Computed values

compound & symmetry & system & theory & remark & result \\
\hline
Hg3Bi2 intermetallic & P-3m1 & - & GGA-PBE & - & ρ 11.12 g/cm3; nearest-neighbor distance averaged over all atoms 3.127 angstrom; lattice constant a 4.659 angstrom; c-axis lattice parameter 8.101 angstrom; average first-shell bond length around the Hg site 3.138 angstrom \\
manganese nickel oxide Mn2NiO3 & P-3m1 & - & GGA-PBEsol & - & V/N 9.8 Å³ per atom \\
sodium vanadium nitride Na3V6N11 & P4bm & - & HSEsol & - & calculated bandgap 1.56 eV \\
AlB3N2P2 & Pmm2 & - & PBE+D3(BJ) & - & V/N 13.2 Å³ per atom \\
SnGeSi2O8 & C2 & ε_biax = -1.5% in the (001) plane & GGA-PBE & - & strain energy E_s 0.906 meV atom⁻¹; ⟨σ_∥⟩ (tension positive) -0.608 GPa \\
In4PO4I & C2/m & +1% uniaxial strain parallel to [100] & r²SCAN & - & strain energy E_s 0.344 meV atom⁻¹; applied uniaxial stress (σ > 0 for tension) 0.606 GPa \\
barium calcium hafnium oxide BaCaHf2O6 & I-42m & at 4.5 GPa & GGA-PBE & - & V/N 13.6 Å³ per atom \\
PbSnSTe & R3m & - & MACE-MPA-0 (machine-learned potential) & - & V/N 30.6 Å³ per atom \\
bismuth ruthenium iron oxide BiRuFe2O6 & R3 & [0001]–[1-100] shear strain: +1.8% & GGA-PBE & - & nearest-neighbor distance averaged over all atoms 1.991 angstrom; distance from oxygen to the closest atom in its first coordination shell 1.929 angstrom; maximum first-shell bond length around oxygen 2.290 angstrom \\
ordered ZrS1.5Te0.5 & P3m1 & biaxially strained by +3% in the (0001) plane, cell otherwise fixed & PBE+D3(BJ) & - & density of electronic states g(E) within roughly 0.2 eV on either side of the Fermi level 0.432 states/eV per atom; strain energy E_s 17.50 meV atom⁻¹; ⟨σ_∥⟩ (tension positive) 3.913 GPa \\
cobalt tin oxide Co2SnO5 & C2/c & - & r²SCAN & - & largest single-site spin moment (m_max) 2.900 Bohr magnetons \\
Au3CuSn4 & P2/m & - & LAK & doubtful: it includes the strain energy of another functional's geometry & heat of formation 0.07 eV per atom \\
ordered W0.5Mo0.5O3 & Pmn2_1 & ε_biax = -1% in the (010) plane & HSE06@PBE & - & calculated bandgap 2.83 eV \\
RbHf2PCl6 & P4/mmm & - & r2SCAN+rVV10 & - & density of electronic states g(E) within roughly 0.2 eV on either side of the Fermi level 1.073 states/eV per atom \\
iron aluminum carbide Fe6Al2C & P4/mmm & - & GGA-PBEsol & - & density of electronic states g(E) within roughly 0.2 eV on either side of the Fermi level 0.847 states/eV per atom; spin polarisation near the Fermi level -49.09 %; largest single-site spin moment (m_max) 2.197 Bohr magnetons \\
Cs2PdI2F4 & C2/m & ε_biax = +2.4% in the (010) plane & GGA-PBE & - & V/N 33.3 Å³ per atom \\